InIrSm (P-62m, #189), V<sub>In</sub><sup>0</sup> center, In-rich by r2SCAN meta-GGA => defect formation energy 2.3 eV
ilmenite-type SnMnO<sub>3</sub> (0001) surface (R-3, #148) by r2SCAN+U => adsorption energy of H on an anion 1.22 eV
BiAl2P (#122) by r2SCAN+rVV10 => volume 25 Å³/atom
InCdPSe (R3m, #160) by an optimally tuned hybrid (PBE-based, with a spin-orbit correction) => calculated excess of the least direct gap over the band gap, by the optimally tuned hybrid 0.00 eV